We ran RPBE on Co$_{3}$Cu$_{3}$La$_{2}$ in Pmmm, no. 47 (+1.2% biaxial strain parallel to (001)) and found that its calculated energy band gap is 0.00 eV.
We ran PBEsol on GeIn$_{4}$N$_{6}$Zn in Cm, no. 8 (lattice parameters set to ZnIn$_{4}$SiN$_{6}$ values) and found that its calculated energy band gap is 0.00 eV.
We ran PET-OMAD-S (machine-learned potential) on TaSiC2 in P3m1 (remark: without LO-TO splitting) and found that its maximum zone-center phonon frequency (no LO-TO splitting) is 746 cm⁻¹.
When Ge$_{2}$N$_{4}$Si in Cc, no. 9 is calculated with LDA (remark: doubtful), the harmonic average of the effective mass of holes over crystal directions is 1.286 m₀.
When O$_{12}$WY$_{6}$ in R$\bar{3}$, no. 148 is calculated with PBE, the formation energy from the elements is -3.34 eV/atom. Experiment gives O12WY6 (R-3) a formation enthalpy of -6694 kJ/mol.
We ran PBEsol on AgHf$_{2}$ in I4/mmm, no. 139 (at 3 GPa) (remark: without LO-TO splitting) and found that its maximum zone-center phonon frequency (no LO-TO splitting) is 166 cm⁻¹.
We ran LDA on Sn5MgO6 in P4mm (+1.6% biaxial strain in the (001) plane, other dimensions held) and found that its strain energy per atom is 5.186 meV atom⁻¹ and its mean biaxial stress (tension positive) is 2.977 GPa.
We ran PBE on Cu$_{2}$MnSe$_{4}$Sn in Amm2, no. 38 and found that its V/N is 24.3 Å³ per atom.
We ran PBEsol on CuIn$_{3}$ in P6$_{3}$/mmc, no. 194 and found that its V/N is 21.7 Å³ per atom.
We ran PBE on Cu$_{3}$Ni in R$\bar{3}$m, no. 166 (under biaxial strain of +1% in the (0001) plane, other dimensions fixed) (remark: doubtful) and found that its mean biaxial stress (tension positive) is 3.713 GPa.
When a nanosheet of BiInSe$_{3}$ (isotropic in-plane strain of +3%) is calculated with TPSS (remark: doubtful), the E$_{vac}$ − E$_{VBM}$ is 5.97 eV.
When Cs2PtC2 in P-3m1 (-2.25% biaxial strain in the (10-10) plane, other dimensions held) is calculated with PBE (remark: doubtful), the harmonic average of the effective mass of holes over crystal directions is 0.315 m₀.